Simulation summary

The reaction O-ZrCl3* + H2O + H2O → O-ZrCl2(OH)* + HCl + H2O (co-reactant's ligand exchange; following O-H* + ZrCl4 → O-ZrCl3* + HCl; the grafted Zr is bonded to one O and one OH of the surface) on α-cristobalite SiO2(101) with 4.9 single silanols per nm² (1.63 nm² cell) was studied in transition-state theory on RPBE//r²SCAN+rVV10 (remark: r2SCAN+rVV10 missed its lab check on barriers; the products lie above the transition state), where its base-10 logarithm of the rate constant (s⁻¹) at 100 °C, with the adsorbed state as the initial state equals 3.3, its base-10 logarithm of the rate constant (s⁻¹) at 200 °C, with the adsorbed state as the initial state equals 5.6, its base-10 logarithm of the rate constant (s⁻¹) at 300 °C, with the adsorbed state as the initial state equals 7.0 and its base-10 logarithm of the rate constant (s⁻¹) at 400 °C, with the adsorbed state as the initial state equals 8.1.